the Bethe-Salpeter equation (on r2SCAN's bands) gives orthorhombic Swarts reagent [Imm2] a BSE binding energy of the lowest singlet exciton of 1.567 eV, an energy offset ΔE of the lowest optically bright exciton from the lowest singlet state of 0.000 meV, a total oscillator strength of the lowest bright exciton of 7.58 per nm³, a polarization-maximized oscillator strength of the lowest bright excitonic transition of 22.7 per nm³ and an energy of the lowest singlet exciton relative to the lowest triplet of 1542.4 meV. the Bethe-Salpeter equation (on r2SCAN's bands) predicts that CdCl2-type CdBr2 [R-3m] has a BSE binding energy of the lowest singlet exciton of 0.398 eV and an energy of the lowest singlet exciton relative to the lowest triplet of 169.8 meV. the Bethe-Salpeter equation (on r2SCAN's bands) gives CuNbCl6 [P3] a BSE binding energy of the lowest singlet exciton of 0.641 eV, an energy offset ΔE of the lowest optically bright exciton from the lowest singlet state of 0.000 meV, a total oscillator strength of the lowest bright exciton of 1.00 per nm³, a polarization-maximized oscillator strength of the lowest bright excitonic transition of 1.5 per nm³ and an energy of the lowest singlet exciton relative to the lowest triplet of 43.8 meV. the Bethe-Salpeter equation (on r2SCAN's bands) predicts that orthorhombic CsNb3O8 [Cmcm] has a BSE binding energy of the lowest singlet exciton of 0.934 eV, an energy offset ΔE of the lowest optically bright exciton from the lowest singlet state of 328 meV, a splitting between the lowest singlet and the first non-dark singlet of 194 meV, a total oscillator strength of the lowest bright exciton of 1.33 per nm³, a polarization-maximized oscillator strength of the lowest bright excitonic transition of 4.0 per nm³ and an energy of the lowest singlet exciton relative to the lowest triplet of 31.5 meV.